wurtzite GaN (P63mc), vacancy of Ga next to interstitial H, charge +1, spin 3/2, about Cs symmetry, nucleus: Ga with 4 N at 1.93 to 1.95 Å, 1.94 Å from the atom with the most spin, mean of 2 alike | HSE06 (remark: a state with opposed spins is lower; the ground state is unsure; the isotropic part lacks core polarization) | principal ⁶⁹Ga hyperfine value (smallest in size) -33.2 MHz | principal ⁶⁹Ga hyperfine value (middle in size) -33.7 MHz | principal ⁶⁹Ga hyperfine value (largest in size) -34.4 MHz